| Crystal | Theory | Remark | Electronic reaction energy [eV] | Reaction free energy with each gas at 1 bar (200 °C) [eV] | Reaction free energy with each gas at 1 bar (300 °C) [eV] | Reaction free energy with each gas at 1 bar (400 °C) [eV] |
|---|---|---|---|---|---|---|
| Mo deposition via MoF$_{5}$(g) + 5/3 SiH$_{3}$CH$_{3}$(g) → Mo(s) + 5/3 SiF$_{3}$CH$_{3}$(g) + 5/2 H$_{2}$(g) | rev-vdW-DF2 | this method missed its lab check, putting depositions too far uphill | -6.23 | -6.77 | -6.87 | -6.98 |